Crystal  Symmetry  Method  Formation energy [eV/atom]
CaCdSbBr  P3̄m1, trigonal  HSE06+D3  -1.16